Ag3AuZn2O8 (#2) / GW (G0W0@HSE06) / calculated bandgap: 2.47 eV
CO2 (carbon dioxide) (#60) / evGW0@r²SCAN / calculated bandgap: 11.14 eV
AlMn (#123), +2.4% isotropic strain within the (001) plane / r2SCAN (remark: not the ground state) / calculated bandgap: 0.00 eV
K3Ag2AuAs2 (P21/m) / HSE06 / calculated bandgap: 1.68 eV
BaMg2AsBi (P3m1) / HSE06 / calculated bandgap: 1.12 eV
Cd4Se3Te (#8), (100) plane strained biaxially by +2.4%, remaining dimensions unchanged / mBJ / calculated bandgap: 1.58 eV
Ca2Pt2GaSn3 (#8), at p = 0.5 GPa / HSE12s / calculated bandgap: 0.00 eV
H2TeNF5 (#4) / HSE06+D3(BJ) / calculated bandgap: 4.16 eV
Na2LiCu3C6 (#155) / N12-SX / calculated bandgap: 2.65 eV
LaPdInGa2 (#44), +3% isotropic strain within the (100) plane / PBEsol / calculated bandgap: 0.00 eV
Cd3Zn5S6Te2 (#156) / PBEsol / calculated bandgap: 0.24 eV
PICl6 (#113), at p = 4 GPa / HSE06+D3 / calculated bandgap: 3.67 eV